Computed values

## indium zinc oxide (amorphous, 5 In per 1 Zn), In atom (bonded to 5 O at 2.07 to 2.20 Å), pristine, quenched model 4
HSE06 on r2SCAN geometries results
remark: such values missed their lab check, which had only other elements; a learned potential made the glass
¹¹⁵In NQCC (C_Q): -139 MHz

## gaseous SeOF4, name: tetrafluorooxoselenium
binary-encounter-Bethe (BEB) theory on Hartree-Fock orbitals with an ωB97M-V threshold results
remark: this method missed its lab check
σ<sub>max</sub> (total electron-impact ionization): 7.35 Å²